Computed values

compound & symmetry & case & theory & average fractional linewidth Γ/ω at room temperature from the HSE06 phonon BTE [%] & HSE06 BTE fraction of phonon thermal conductivity arising from intermode tunneling at room temperature [%] \\
\hline
rhombohedral CaVO$_2$ & R$\bar{3}$m, rhombohedral & temperature: 300 & Boltzmann equation in the hybrid HSE06 & 0.80 & 0.43 \\
SrNi2F6 & P-31m & temperature: 300 & Boltzmann equation in the hybrid HSE06 & 2.31 & 5.01 \\
hexagonal Sc$_2$SiTe & P6$_3$/mmc, hexagonal & temperature: 300, grain: 20 & Boltzmann equation in the hybrid HSE06 & 0.75 & 1.16 \\
Ca2Mn3O8 & C2/m & temperature: 300 & Boltzmann equation in the hybrid HSE06 & 0.90 & 2.00 \\
rhombohedral CdIn$_4$As$_4$Se & R3m, rhombohedral & temperature: 300 & Boltzmann equation in the hybrid HSE06 & 1.30 & 1.05 \\
spinel CoCr$_2$O$_4$ & Fd$\bar{3}$m, cubic & temperature: 300 & Boltzmann equation in the hybrid HSE06 & 0.45 & 1.11 \\
monoclinic CuHgMn$_2$O$_6$ & C2/m, monoclinic & temperature: 300 & Boltzmann equation in the hybrid HSE06 & 0.99 & 0.63 \\
orthorhombic SnVO$_4$ & Cmmm, orthorhombic & temperature: 300 & Boltzmann equation in the hybrid HSE06 & 2.07 & 2.33 \\